Relaxed structures from a DFT study of Zn on Hf's site near the interface of amorphous HfO2 on amorphous InGaZn4O7

They can include metastable forms and reference structures, such as a clean host or a free molecule. Learned potentials proposed many of the starting structures, and made any amorphous part.

A periodic cell (Ga11Hf40In11O157Zn44), relaxed in r2SCAN:
263
Lattice="11 0 0 0 11 0 0 0 26.5684" pbc="T T T"
O 4.406 8.572 0.178
O 10.954 7.083 0.546
O 2.959 6.45 0.683
In 1.453 2.484 0.841
O 9.735 9.469 0.834
O 6.789 8.934 0.929
Zn 7.361 7.073 1.123
Zn 0.182 10.747 1.054
O 6.191 5.518 1.308
Zn 5.911 1.759 1.441
O 1.288 4.445 1.492
Zn 2.876 8.334 1.495
O 1.884 9.935 1.49
O 5.176 10.947 1.516
In 8.011 10.479 1.582
O 10.86 1.539 2.017
Zn 4.453 5.999 1.987
Zn 3.336 0.04 2.169
Zn 10.182 7.905 2.177
O 7.823 1.425 2.262
O 2.628 1.84 2.467
Zn 5.556 9.113 2.529
O 5.399 3.224 2.555
O 8.903 4.115 2.683
Zn 6.927 4.343 2.706
Ga 9.307 2.35 2.767
O 8.44 7.251 2.778
O 4.256 7.778 2.902
Zn 1.486 5.171 3.227
O 3.469 5.397 3.605
O 0.13 6.512 3.646
O 7.053 9.961 3.579
Zn 0.994 1.834 3.715
In 3.742 3.2 3.729
O 10.274 9.178 3.889
O 3.988 10.593 4.025
In 9.045 5.718 4.125
Zn 5.787 0.218 4.412
O 1.726 3.514 4.435
O 9.967 1.885 4.506
Zn 8.229 8.732 4.493
O 7.086 4.899 4.617
Ga 3.606 7.019 4.637
O 2.203 8.372 4.561
Zn 10.167 10.947 4.702
Ga 0.421 7.965 4.76
O 5.045 2.072 5.025
O 1.265 0.303 5.105
Ga 2.74 10.04 5.189
Zn 6.38 3.378 5.489
O 8.288 7.214 5.668
O 5.045 7.392 5.731
Zn 1.055 4.697 5.898
O 10.053 4.979 5.865
Zn 9.569 3.081 6.102
Zn 6.533 6.168 6.096
O 8.883 10.392 6.051
O 2.39 6.107 6.183
O 5.988 10.856 6.41
O 0.118 7.973 6.571
Ga 1.176 1.364 6.657
O 7.773 2.436 6.71
Zn 4.661 1.347 6.763
Zn 5.302 8.973 6.832
Ga 7.693 0.517 6.9
O 0.47 3.022 6.919
O 5.349 4.517 6.87
O 3.269 9.506 6.913
In 9.474 6.609 7.331
Zn 10.194 9.608 7.348
O 2.849 1.137 7.396
Zn 3.726 5.368 7.439
Zn 2.002 7.732 7.537
O 0.054 0.353 7.718
O 7.617 5.578 7.969
In 6.56 3.718 8.443
O 6.255 8.382 8.436
O 5.192 2.083 8.505
Ga 2.672 10.504 8.52
O 7.737 0.299 8.707
Zn 0.634 3.932 8.705
O 10.698 5.627 8.742
O 3.473 6.934 8.714
O 9.368 8.439 8.699
O 2.592 4.193 8.905
O 1.438 9.159 8.863
Zn 3.302 2.409 9.245
Zn 5.762 0.551 9.486
Ga 0.231 0.976 9.462
In 6.761 6.534 9.62
Zn 4.555 8.344 9.681
O 4.192 10.293 9.659
O 2.046 0.86 9.837
O 10.659 2.659 9.798
In 7.692 9.402 9.814
O 5.338 4.987 10.035
In 10.892 9.01 10.281
Zn 8.279 1.408 10.43
O 7.348 3.186 10.42
In 3.265 5.621 10.39
Ga 10.307 5.976 10.484
O 10.089 10.977 10.451
O 8.457 6.137 10.888
O 6.843 0.107 11.004
O 6.251 8.07 10.956
O 4.038 2.224 11.125
O 0.551 7.195 11.066
Zn 5.563 3.481 11.396
O 9.037 8.863 11.413
O 3.752 7.415 11.486
In 3.412 0.098 11.603
Zn 8.455 4.297 11.643
O 10.481 4.61 11.739
Zn 10.753 2.654 11.754
O 1.694 9.947 11.995
Zn 2.058 8.068 12.133
O 2.413 4.859 12.175
O 9.066 1.743 12.299
Zn 9.283 10.622 12.332
Zn 2.7 2.887 12.384
Zn 8.324 7.485 12.524
Ga 5.179 8.01 12.579
Zn 6.289 0.098 12.849
O 4.792 9.813 12.76
O 1.061 1.941 12.947
Zn 0.597 5.499 13.094
O 5.125 4.225 13.195
O 6.645 7.22 13.499
O 3.82 0.994 13.583
O 8.193 4.235 13.59
O 7.752 10.154 13.604
O 1.453 7.178 13.747
Zn 1.176 10.86 13.703
O 6.529 1.853 13.79
Ga 8.297 2.385 13.887
Zn 3.48 5.189 13.859
O 9.54 6.733 13.92
O 10.386 10.027 13.869
Zn 6.511 5.234 14
Zn 10.772 8.181 14.22
O 2.886 3.279 14.415
O 4.376 7.638 14.446
Hf 4.791 2.434 14.687
O 10.924 4.338 14.669
Zn 4.206 10.353 14.705
Hf 1.042 2.668 14.961
O 2.385 9.715 15.004
O 9.444 1.68 15.182
Hf 8.766 10.49 15.248
Hf 9.251 5.297 15.332
O 1.044 0.798 15.533
Hf 2.522 7.678 15.477
O 2.847 5.699 15.649
Hf 6.242 7.825 15.555
O 7.194 5.951 15.728
O 5.054 4.058 16.021
O 8.214 8.574 15.993
O 5.564 9.689 16.034
O 0.549 8.025 16.1
O 8.169 3.786 16.25
O 4.724 1.278 16.284
O 7.521 0.62 16.396
O 10.199 10.09 16.579
O 1.754 3.178 16.821
Hf 1.265 10.233 16.833
O 9.754 6.12 17.12
O 5.283 6.955 17.129
Hf 3.292 4.466 17.175
Hf 8.738 2.093 17.252
Hf 9.85 8.152 17.275
O 2.745 8.664 17.339
Hf 6.591 4.682 17.422
Hf 5.841 0.197 17.507
O 1.905 0.601 18.091
O 10.258 3.538 18.073
O 10.16 1.035 18.303
O 7.224 2.891 18.336
O 2.887 6.051 18.37
Hf 0.887 2.22 18.53
O 4.874 4.232 18.531
Hf 4.109 7.759 18.51
O 0.121 9.305 18.641
O 7.671 5.791 18.785
O 8.576 8.635 18.815
O 4.899 9.769 18.759
O 7.562 0.352 18.868
O 5.106 1.445 19.185
O 2.333 3.672 19.241
Hf 9.577 5.101 19.206
O 0.361 6.762 19.483
Hf 9.351 10.53 19.537
O 5.624 7.322 19.889
Hf 4.207 3.141 20.119
Hf 1.847 5.528 20.164
Hf 7.232 1.934 20.304
Hf 7.642 7.623 20.285
Hf 1.025 8.642 20.304
O 8.672 3.575 20.375
O 2.425 10.173 20.445
Hf 4.383 10.849 20.408
O 0.661 1.911 20.54
O 2.879 7.515 20.452
O 8.996 1.038 20.841
O 10.955 4.575 20.76
O 9.004 6.366 20.945
O 10.925 10.267 21.027
O 5.92 3.342 21.124
O 3.374 1.514 21.156
O 3.609 4.923 21.214
O 8.414 9.431 21.216
O 6.179 0.419 21.339
Hf 10.035 2.657 21.572
Hf 4.732 7.332 21.723
Hf 1.624 0.564 21.804
O 4.699 9.4 21.841
O 10.972 7.953 22.074
O 6.721 7.974 22.178
O 1.442 5.931 22.306
Hf 10.238 5.834 22.479
O 7.881 2.464 22.661
O 5.791 5.835 22.665
Hf 6.528 10.036 22.746
Hf 9.869 9.814 22.798
O 10.883 1.073 22.927
O 1.798 3.276 22.993
Hf 6.593 4.011 22.98
O 1.765 9.667 22.985
O 10.33 3.871 23.202
Hf 3.031 4.68 23.187
O 8.309 5.437 23.445
O 3.55 7.201 23.363
Hf 1.524 7.686 23.494
O 8.273 10.829 23.521
O 4.673 3.441 23.641
O 2.36 0.97 23.768
O 8.835 8.228 23.784
Hf 7.125 7.032 24.104
O 5.742 0.52 24.181
Hf 0.599 2.407 24.457
O 10.955 6.655 24.479
O 6 8.814 24.513
Hf 7.792 1.449 24.655
O 10.843 9.574 24.658
Hf 4.08 1.844 24.847
Zn 9.19 4.069 24.91
O 2.475 5.635 24.904
O 7.23 3.526 24.972
Hf 1.874 10.393 24.992
O 9.583 2.019 25.078
O 5.599 6.059 25.258
O 2.177 8.376 25.299
Hf 3.923 7.129 25.502
O 2.442 2.844 25.605
Hf 9.857 8.065 25.638
O 3.693 10.978 25.741
O 0.031 4.03 25.75
O 8.193 6.971 25.914
O 0.836 0.824 26.037
Hf 5.571 10.123 26.087
O 7.312 0.308 26.285
O 5.173 2.533 26.349
Zn 5.937 4.353 26.27
Hf 1.101 5.604 26.43

A periodic cell (Ga22Hf79In22O314Zn89, charge -1, net moment 1 μB), relaxed in HSE06:
526
Lattice="11 11 0 -11 11 0 0 0 26.5684" pbc="T T T"
O -6.613 8.582 0.113
O 4.373 8.597 0.127
O -0.056 7.114 0.559
O 2.935 17.456 0.637
O -0.058 18.107 0.557
O 2.918 6.484 0.656
In 1.524 2.516 0.801
In 1.491 13.509 0.824
O -4.237 8.951 0.926
O 6.753 8.95 0.922
O -1.289 9.494 0.906
O -1.294 20.497 0.896
Zn 0.154 10.789 1.048
Zn 0.151 21.791 1.046
Zn -3.664 7.087 1.111
Zn -3.66 18.091 1.117
O -4.841 5.532 1.322
O -4.844 16.542 1.329
O 1.304 4.462 1.424
Zn -8.148 8.358 1.419
Zn 2.848 8.365 1.445
Zn -5.083 12.768 1.408
Zn 5.896 12.766 1.412
O 1.289 15.463 1.446
O -9.15 9.953 1.485
O 1.847 9.957 1.514
O -5.83 10.956 1.526
O 5.15 10.957 1.518
In -3.021 10.491 1.584
In 7.968 10.491 1.573
O -0.109 1.593 1.992
Zn 4.417 6.054 1.967
O -0.12 12.589 2.011
Zn 4.414 17.031 1.965
Zn -7.679 11.049 2.142
Zn -0.833 7.925 2.187
Zn 3.313 11.061 2.165
Zn -0.831 18.925 2.187
O -3.163 12.415 2.301
O 7.834 12.421 2.271
O -8.348 12.866 2.427
Zn -5.473 9.14 2.52
Zn 5.525 9.139 2.513
O 2.634 12.874 2.457
O -5.551 14.188 2.606
O 5.415 14.202 2.588
Ga -1.681 2.35 2.738
O -2.102 4.11 2.677
Zn -4.081 4.351 2.7
O -2.094 15.12 2.684
Zn -4.071 15.368 2.701
O -2.569 7.233 2.783
Ga -1.685 13.36 2.755
O -2.566 18.239 2.787
O -6.787 7.805 2.866
O 4.212 7.811 2.897
Zn 1.495 5.173 3.165
Zn 1.484 16.163 3.19
O 3.475 5.404 3.586
O -3.96 9.946 3.581
O 7.044 9.95 3.577
O 3.464 16.414 3.607
Zn 1.003 1.838 3.681
O 0.13 6.5 3.65
Zn 0.995 12.854 3.707
In -7.244 14.209 3.703
In 3.751 14.205 3.728
O 0.132 17.498 3.66
O -0.744 9.165 3.933
O -0.725 20.165 3.915
O -7.015 10.583 4.007
O 3.976 10.602 4.026
In -1.955 5.693 4.11
In -1.949 16.707 4.122
O 1.739 3.518 4.383
Zn -2.787 8.664 4.418
Zn -5.222 11.237 4.393
Zn 5.781 11.205 4.414
O 1.743 14.532 4.429
O -1.026 1.871 4.478
Zn 8.228 8.694 4.451
O -1.026 12.887 4.495
O -3.905 4.876 4.618
Ga 3.598 7.021 4.632
O 2.189 8.369 4.604
O -3.897 15.883 4.622
Ga 3.618 18.043 4.605
O 2.198 19.356 4.595
Zn 10.159 10.939 4.722
Zn -0.858 10.95 4.713
Ga 0.41 7.944 4.768
Ga 0.414 18.947 4.77
O -5.987 13.08 5.035
O 5.034 13.072 5.037
O -9.715 11.309 5.086
O 1.273 11.312 5.094
Ga -8.255 10.036 5.175
Ga 2.736 10.043 5.184
Zn -4.625 14.364 5.482
Zn 6.38 14.364 5.503
O -2.718 7.189 5.661
O -5.939 7.402 5.685
O 5.045 7.389 5.733
O -2.716 18.201 5.671
Zn 1.042 4.678 5.845
O -0.958 4.957 5.838
Zn 1.055 15.697 5.902
O -0.948 15.97 5.853
Zn -1.426 3.052 6.073
Zn -4.478 6.146 6.076
O 2.385 6.082 6.136
O -2.107 10.445 6.103
O 8.909 10.395 6.093
Zn -1.425 14.073 6.09
Zn -4.468 17.148 6.075
O 2.398 17.099 6.258
O 6.011 10.818 6.411
O -4.988 10.874 6.387
Ga 1.192 1.359 6.636
O 0.093 7.937 6.577
Ga 1.189 12.354 6.647
O 0.1 18.938 6.571
O -3.224 13.442 6.731
O 7.784 13.41 6.713
Zn -5.644 8.997 6.752
Zn -6.321 12.338 6.776
Zn 4.679 12.305 6.761
O 0.48 3.011 6.887
Zn 5.309 8.956 6.854
O -7.688 9.519 6.889
O 3.289 9.525 6.907
Ga -3.316 11.537 6.943
Ga 7.702 11.498 6.924
O 0.475 14.001 6.913
O -5.644 15.499 6.868
O 5.371 15.526 6.893
In -1.544 6.567 7.306
Zn -0.826 9.586 7.329
In -1.53 17.592 7.323
Zn 3.704 5.319 7.396
O -8.144 12.141 7.388
O 2.86 12.138 7.391
Zn -0.774 20.581 7.384
Zn 1.979 7.695 7.513
Zn 3.715 16.316 7.488
Zn 1.986 18.679 7.562
O 0.081 0.349 7.697
O 0.113 11.307 7.713
O -3.367 5.544 7.987
O -3.394 16.578 7.965
O -4.67 8.365 8.359
In -4.436 14.713 8.432
In 6.588 14.679 8.439
Ga -8.318 10.495 8.476
Ga 2.66 10.497 8.5
O 5.253 13.041 8.477
O -5.766 13.066 8.51
O 3.441 6.87 8.648
O 6.213 8.373 8.576
Zn 0.641 3.903 8.684
O -0.332 5.581 8.705
O -1.652 8.422 8.703
O 7.73 11.267 8.727
Zn 0.656 14.894 8.709
O -0.282 16.588 8.689
O -1.612 19.407 8.721
O -3.304 11.3 8.754
O 1.435 20.158 8.8
O 2.601 4.168 8.875
O 1.465 9.122 8.852
O 2.624 15.174 8.885
O 3.493 17.933 8.852
Zn -7.686 13.39 9.221
Zn 3.341 13.385 9.205
Ga 0.239 0.955 9.439
Ga 0.257 11.947 9.447
Zn -6.362 8.387 9.488
Zn 5.776 11.529 9.538
In -4.248 6.485 9.612
Zn 4.441 8.318 9.598
O -6.79 10.294 9.604
Zn -5.243 11.586 9.617
In -4.217 17.507 9.634
O 4.186 10.277 9.653
O -0.285 2.634 9.811
In -3.329 9.385 9.801
In 7.817 9.403 9.834
O -8.947 11.818 9.818
O 2.056 11.83 9.82
O -0.324 13.613 9.8
O 5.369 15.924 10.023
O -5.647 15.994 10.045
In -0.14 8.952 10.201
In 3.277 5.593 10.354
Ga -0.714 5.922 10.445
O -0.869 10.899 10.389
O 10.096 10.953 10.416
Zn -2.743 12.417 10.442
O 7.387 14.127 10.405
O -3.642 14.187 10.402
In 3.314 16.543 10.444
Ga -0.642 16.97 10.425
In 0.02 20.044 10.368
Zn 8.305 12.346 10.473
O -2.484 17.141 10.805
O -2.556 6.105 10.865
O -4.906 8.028 10.859
O 0.5 7.178 10.973
O 6.341 8.029 11.033
O 6.874 11.009 11.039
O 4.095 13.133 11.024
O 0.628 18.158 10.986
O -4.083 11.037 11.099
O -6.926 13.18 11.058
O 3.725 7.509 11.295
Zn 5.591 14.374 11.372
Zn -5.429 14.452 11.397
O -1.877 19.868 11.448
O -2.069 8.9 11.462
In -7.627 11.069 11.547
Zn -2.524 4.246 11.642
In 3.4 11.022 11.56
Zn -2.539 15.336 11.623
O -0.511 4.573 11.696
O -0.532 15.599 11.685
Zn -0.207 2.611 11.779
Zn -0.224 13.669 11.761
O -9.319 9.834 11.874
O 1.657 9.937 11.98
O 3.765 17.951 12.043
O 2.483 4.826 12.136
Zn 2.011 8.037 12.06
O 2.332 15.638 12.056
Zn 2.102 18.98 12.143
Zn -1.563 10.654 12.239
O -1.911 12.641 12.292
O 9.116 12.655 12.317
Zn 2.787 2.834 12.415
Zn 9.323 10.575 12.439
Zn 2.75 13.721 12.38
Zn -2.694 7.398 12.493
Zn -2.571 18.442 12.501
Ga 5.039 7.931 12.629
Ga -5.806 7.999 12.597
O -6.239 9.798 12.583
O 4.793 9.755 12.9
Zn 6.386 10.93 12.918
O 1.102 1.924 12.976
Zn 0.64 5.424 13.047
O 6.624 7.021 13.04
Zn -4.582 10.833 12.966
O 1.028 12.896 12.965
Zn 0.507 16.492 13.105
O -5.793 15.045 13.234
O 5.15 15.081 13.175
O -4.413 7.07 13.404
O 3.761 12.068 13.401
O -7.251 11.992 13.477
O -2.807 15.152 13.541
O -2.784 4.123 13.568
O 1.301 7.176 13.624
Zn 3.464 16.165 13.613
Zn -9.811 10.946 13.7
Zn 1.068 10.875 13.68
O 1.466 18.114 13.738
O 7.866 10.152 13.791
O -4.428 12.644 13.83
O 6.545 12.761 13.78
O -1.359 17.65 13.828
Zn -4.468 5.142 13.94
Zn 3.594 5.207 13.864
O -1.514 6.673 13.869
O -0.796 10.012 13.884
Ga -2.715 13.326 13.866
Ga 8.314 13.279 13.891
Zn -4.499 16.25 13.939
O -0.509 20.99 13.929
O 4.079 7.171 14.034
Zn -0.334 8.135 14.25
O -3.791 9.64 14.321
O 2.991 3.291 14.395
O 2.944 14.26 14.409
Zn -0.198 19.126 14.365
O -0.036 4.305 14.62
Zn -6.847 10.304 14.602
Zn 4.01 10.519 14.635
O -6.398 8.211 14.678
Hf -6.173 13.287 14.705
Hf 4.833 13.371 14.668
O -0.089 15.266 14.657
O -8.71 9.743 14.878
O 2.307 9.702 14.863
Hf 1.198 2.757 15.044
Hf 1.134 13.698 14.976
O -1.597 1.625 15.236
O -1.677 12.561 15.19
Hf -1.712 5.262 15.31
Hf 2.489 7.604 15.294
Hf -1.757 16.291 15.322
Hf -2.212 10.353 15.43
Hf 8.989 10.384 15.413
Hf 2.649 18.73 15.368
Hf -4.438 7.881 15.529
O 1.039 11.821 15.532
O 3.144 16.772 15.464
O -3.729 5.923 15.608
O -9.876 11.902 15.612
O -3.779 16.944 15.593
O 2.71 5.683 15.734
O 0.588 7.965 16.028
O -6.199 11.699 16.029
O 4.83 11.747 15.989
O -2.22 19.434 16.03
Zn 6.983 7.756 16.085
O -2.489 8.38 16.139
O -5.965 14.747 16.123
O 5.1 14.822 16.062
O 0.75 18.861 16.134
O -2.823 3.796 16.242
O -2.849 14.788 16.21
O 7.636 11.406 16.569
O -3.413 11.462 16.628
O -0.702 10.023 16.695
O -0.514 21.035 16.741
Hf 1.363 10.213 16.816
O 1.829 14.292 16.814
O 1.844 3.288 16.889
O 5.877 9.011 16.934
Hf -9.525 10.291 16.877
O -5.585 6.584 17.031
O 2.958 8.645 17.039
O -5.085 9.111 17.042
O -1.183 6.021 17.098
O 5.146 6.287 17.14
O -7.988 8.757 17.128
Hf 3.363 15.648 17.147
O -1.223 17.033 17.091
Hf -2.252 13.125 17.206
Hf 8.749 13.116 17.233
Hf 3.352 4.707 17.35
Hf -4.4 4.75 17.372
Hf -4.473 15.683 17.369
Hf -0.843 7.996 17.471
Hf -0.701 18.995 17.511
Hf 5.889 10.992 17.606
Hf -5.157 11.077 17.691
O -0.756 14.511 18.037
O -0.767 3.517 18.078
Hf 4.468 7.86 18.121
O 1.895 11.663 18.05
Hf -6.491 7.929 18.19
O -9.042 11.706 18.16
O -0.904 12.038 18.342
O -3.767 13.812 18.32
O 7.226 13.844 18.317
O -0.892 1.04 18.352
O 2.977 17.233 18.37
Hf 0.889 2.296 18.543
Hf 0.881 13.276 18.51
O 4.875 15.274 18.504
O 2.967 6.285 18.628
O 0.585 9.18 18.55
O -6.093 15.198 18.619
O 0.655 20.191 18.645
O -3.304 5.841 18.749
O -3.341 16.839 18.71
O 4.686 9.869 18.885
O -2.153 19.64 18.92
O -2.146 8.641 18.97
O -6.307 9.894 18.982
O 7.413 11.22 19.04
O -3.599 11.214 19.099
Hf -1.431 5.123 19.199
O 5.085 12.48 19.192
O 2.287 14.79 19.209
Hf -1.451 16.122 19.154
O 0.183 17.645 19.207
O 2.292 3.821 19.272
O 0.19 6.691 19.316
O -5.905 12.489 19.273
Hf -1.739 10.627 19.593
Hf 9.276 10.611 19.598
O 5.604 7.444 19.841
O -5.367 7.421 19.858
Hf 4.163 14.213 20.071
Hf 1.797 16.652 20.086
Hf 1.759 5.636 20.236
Hf -6.834 14.235 20.181
Hf -3.333 7.667 20.3
Hf 7.654 7.674 20.261
Hf -3.833 12.992 20.321
Hf 7.147 12.981 20.287
O -2.398 3.619 20.382
Hf 1.055 8.793 20.405
O -2.377 14.61 20.37
O 0.569 2.005 20.542
Hf 4.351 10.947 20.507
O 0.594 12.981 20.51
Hf 1.138 19.865 20.487
O 2.385 10.3 20.6
Hf -6.628 10.984 20.597
O -8.59 10.374 20.68
O 2.701 18.535 20.706
O -0.128 4.636 20.811
O -0.106 15.644 20.76
O -2.074 12.116 20.882
O 8.904 12.116 20.865
O -2.069 17.372 20.936
O -2.075 6.363 20.987
O 2.575 7.527 20.964
O -0.177 10.314 21.005
O -0.18 21.348 21.032
O 3.317 12.643 21.139
O 5.861 14.392 21.116
O -7.663 12.677 21.224
O -5.107 14.4 21.169
O 3.517 15.93 21.213
O 3.505 4.915 21.336
O -2.687 9.502 21.31
O 8.308 9.503 21.278
O 6.117 11.511 21.432
O -4.853 11.527 21.5
Hf -1.069 2.737 21.588
Hf -1.024 13.735 21.569
Hf 4.694 7.337 21.696
Hf -6.312 7.358 21.692
O 4.719 9.411 21.843
Hf 1.57 11.74 21.84
O -6.264 9.414 21.891
Hf -9.437 11.812 21.893
O -0.07 7.909 22.049
O -0.065 18.92 22.049
O -4.286 7.938 22.178
O 6.709 7.953 22.157
O 1.369 16.87 22.332
O 1.337 5.788 22.428
Hf -0.847 5.88 22.535
Hf -0.823 16.869 22.459
O -5.28 5.857 22.661
O 5.765 5.866 22.665
Hf -4.375 9.996 22.706
Hf 6.592 10.007 22.678
O -3.146 13.536 22.72
O 7.83 13.527 22.703
O 1.616 3.035 22.893
Hf -1.076 9.828 22.867
O 1.683 14.136 22.907
Hf -1.09 20.848 22.875
O -0.205 1.084 23.008
O -9.524 9.669 22.999
O 1.456 9.705 22.988
O -0.177 12.117 22.954
Hf -4.484 15.046 23.021
Hf 6.493 15.039 22.984
Hf 2.881 15.582 23.134
Hf 2.825 4.476 23.23
O -0.72 14.912 23.215
O -0.763 3.898 23.25
O 3.626 7.331 23.415
Hf 1.592 7.652 23.374
O 3.564 18.303 23.377
O -2.758 5.457 23.488
O -2.73 16.464 23.476
Hf 1.521 18.641 23.455
O -2.704 10.845 23.579
O 8.269 10.857 23.554
O -6.416 14.433 23.648
O 4.579 14.445 23.626
O -2.139 8.219 23.776
O -8.52 11.855 23.761
O 2.406 11.909 23.754
O -2.153 19.247 23.788
Hf -3.902 7.063 24.118
Hf -3.897 18.071 24.102
O 5.705 11.594 24.244
O -5.28 11.59 24.283
Hf 0.409 2.446 24.53
O -0.018 6.73 24.491
O -4.914 8.89 24.507
O 6.072 8.895 24.493
Hf 0.483 13.45 24.495
O -0.049 17.709 24.496
Hf 7.709 12.466 24.642
Hf -3.242 12.471 24.651
O -0.279 9.715 24.804
O 2.43 16.663 24.827
O -0.26 20.696 24.803
Zn -1.938 4.124 24.942
O 2.463 5.653 24.857
Hf -6.926 12.81 24.869
Hf 4.042 12.836 24.852
Zn -1.895 15.127 24.907
Hf -9.181 10.397 24.992
Hf 1.801 10.399 24.979
O -3.855 14.536 25.011
O 7.119 14.539 24.984
O -1.475 13.083 25.144
O -1.526 2.079 25.188
O 2.123 8.392 25.223
O -5.413 6.104 25.266
O 5.596 6.107 25.27
O 2.128 19.392 25.267
O 2.342 2.925 25.461
Hf -7.111 7.131 25.461
Hf 3.898 7.138 25.474
O 2.358 13.904 25.529
Hf -1.142 8.09 25.646
O -0.068 4.12 25.745
O -0.04 15.101 25.735
Hf -1.16 19.09 25.657
O -7.357 10.995 25.818
O 3.635 10.994 25.767
O -2.811 7.001 25.921
O -2.821 18.002 25.92
O 0.828 0.889 26.038
O 0.826 11.878 26.045
Hf -5.446 10.155 26.082
Hf 5.536 10.158 26.064
O -3.731 11.38 26.337
O 7.249 11.364 26.319
Zn -5.13 15.384 26.286
Zn 5.861 15.375 26.279
Hf 1.068 5.652 26.377
O -5.978 13.608 26.42
O 5.04 13.588 26.395
Hf 1.068 16.636 26.385
